Simulation summary

Formula & Case & Functional & Remark & Harmonic normal-mode frequency [1/cm] \\
\hline
OH-terminated amorphous SiO$_{2}$ (4.1 OH nm⁻²) & band of the O-H stretch of hydrogen-bonded OH bonded to Hf and Si (one mode per cell) at the reacting site before the step O-H* + O-HfCl3* → (O)2HfCl2* + HCl (earlier: HfCl4 binds at O-H and loses Cl as HCl), A$_{cell}$ = 1.5 nm² & DFT (PBEsol) & such values missed their lab check in r2SCAN+rVV10; one small patch, and a learned potential made the glass & 3282 \\